First-principles data

Mo_i in amorphous Nb₂O₅, charge state q = +3, lowest-energy site per supercell, averaged over supercells; r²SCAN (remark: this method missed its lab check; a learned potential made the glass); shortest Mo–X distance (X = any atom) 1.96 Å
β-Si3N4(0001) with 6.0 NH2 and 6.0 NH per nm², surface N atom (bonded to 2 H and Si, and to Hf of the adsorbate; donating an H bond to N; level with the adsorbate-free surface's top heavy atom) beside the adsorbed product of the step Hf-N-H* + SiH2I2 → Hf-N-SiH2I* + HI (earlier: HfCl4 binds at N-H and loses Cl as HCl, then NH3 replaces the grafted group's Cl with NH2, releasing HCl (three times)), coverage 0.67 per nm²; r2SCAN+rVV10 (remark: the product may have lower forms); min. N-H bond distance 1.01 Å; longest N–H bond length 1.02 Å; N–Si bond length 1.73 Å; distance from surface N to the bonded Hf atom of the adsorbate 2.76 Å; H···acceptor distance of the hydrogen bond donated to N 2.14 Å
the gas-phase dissociative ionization e⁻ + CF3CH2OH → OCH2CF3 + H⁺ + 2 e⁻, parent molecule: 2,2,2-trifluoroethanol; PBE0-D3(BJ)//ωB97X-D3(BJ); 0 K thermochemical threshold energy 17.95 eV
rock salt MgO, complex of B substituting for Mg and B substituting for Mg, charge 0, C2 symmetry, local vibrational mode: the 5th highest of 6; r²SCAN (remark: its lab check passed, but had no case like this; the structure may be metastable in r2SCAN; may lie within the host's longitudinal optical band); harmonic isotope shift for ¹¹B → ¹⁰B at both B atoms of the defect 17.4 cm-1
Al₂O₃(0001) (α phase, clean surface), surface O atom (bonded to 5 Al; 2.1 Å below the adsorbate-free surface's top heavy atom; one of 3 alike) beside the adsorbed product of the step SiMe2(NMe2)2 → SiMe2(NMe2)* + NMe2*, at a coverage of 0.73/nm²; PBEsol ΔSCF on r2SCAN+rVV10 geometries (remark: its lab check passed, but had no case like this; the product may have lower forms); binding energy E_b of the oxygen 1s level with respect to the vacuum level of the surface without adsorbates (calibrated to one measured line) 535.98 eV; ΔBE(O 1s) vs. the substrate peak 0.52 eV
TiN(001)/a-Al₂O₃/TiN(001) sandwich structure, interface (2); HSE (remark: one small model of the interface; this method failed its lab check on electron barriers); p-type Schottky barrier height (Fermi level to oxide VBM) 4.49 eV
bond scission of adsorbed CH₃NHC that gives CH₃NC* and H* on cobalt (0001); r2SCAN+rVV10//rev-vdW-DF2 (remark: not checked against measurements); reaction energy with each species adsorbed separately -0.02 eV
the transition state of the gas-phase ligand exchange Co(CH2CHCH2)(CO)3 + SiH3N(CH3)2 → Co(N(CH3)2)(CO)3 + SiH3CH2CHCH2, singlet path; ωB97X-D3(BJ); length of the forming Si–C bond 2.16 Å; Mayer bond order (MBO) of the Si–C bond being formed 0.64
pristine (010) facet of Pnma NiSi (smallest lattice constant b), N atom (bonded to 2 C and Si, and to Si of the surface) of intact adsorbed SiMe3(NMe2), at a coverage of 0.89/nm²; r2SCAN ΔSCF on r2SCAN+rVV10 geometries (remark: its lab check passed, but had no case like this; the thin slab distorts; the surface is metastable, as it has a lower form); BE(N 1s) relative to the Fermi edge with single-line experimental calibration 400.31 eV
zinc blende InP, C substituting for P, charge -1, Td symmetry, local vibrational mode: the only one, 3-fold degenerate; PBEsol at r2SCAN's lattice; harmonic frequency calculated in the 64-atom host supercell with one k-point 512 cm-1
amorphous InGaZnO₄ (a-InGaZnO₄), 12 O atoms (those within 4 Å of the defect) at an O vacancy (charge +2; the missing O was bonded to 2 In and 1 Zn; nearest metals In at 2.2 Å, Ga at 2.4 Å, Zn at 2.7 Å, Ga at 3.0 Å and In at 3.0 Å); r²SCAN (remark: not checked against measurements; a learned potential made the glass; without the cell's charged background, about 0.2 eV higher per unit of positive charge); mean initial-state ΔE_B(O 1s) relative to the same atoms with no defect -0.15 eV
3C-SiC (space group F-43m), Mo on Si's site, charge +2; HSE (remark: from a small supercell, whose images affect the defect strongly); on-site IFC of Mo (isotropic) 34.9 eV/Å²
tetragonal Ni₃P (space group I4̄), DFT-r2SCAN optimised crystal structure; HSE; v_F (Fermi-surface average) 3.60 ×10⁵ m/s
gas-phase reaction BeH2 → BeH + H; a collision-limit estimate on r2SCAN-D4//PBE0-D3(BJ) (remark: not checked against measurements); log10 of the upper limit to the high-pressure-limit rate constant (s⁻¹) at 200 °C -24.4; log10 of the upper limit to the high-pressure-limit rate constant (s⁻¹) at 300 °C -17.2; log10 of the upper limit to the high-pressure-limit rate constant (s⁻¹) at 400 °C -12.2
As in place of one Ti atom 4.2 Å below the TiN(100) surface; RPBE on rescaled rev-vdW-DF2 geometries (remark: the same calculation in rev-vdW-DF2 missed its lab check on pure metals); energy change on replacing one titanium atom with arsenic drawn from gaseous AsH₃ less 3/2 H₂, the removed atom going to solid titanium 6.18 eV
amorphous indium gallium zinc oxide with an atomic ratio of In:Ga:Zn = 1:2:1, O atom (neighbours Ga at 1.82 Å (which has 4 O), In at 2.06 Å (4 O), In at 2.24 Å (5 O); 3.21 Å from the defect) at an O vacancy (charge +2; the missing O was bonded to 2 Ga and 1 Zn; nearest metals Zn at 2.1 Å, Ga at 2.7 Å, Ga at 2.9 Å, Ga at 3.3 Å and Ga at 3.3 Å); LAK with a full core hole on r2SCAN geometries (remark: such values missed their lab check; a learned potential made the glass; includes a lasting rearrangement of the glass); oxygen K-edge absorption threshold shift ΔE relative to the same atom in the absence of the defect -0.58 eV; ΔE_centroid (O K-edge XAS, relative to the same atom without the defect) 0.41 eV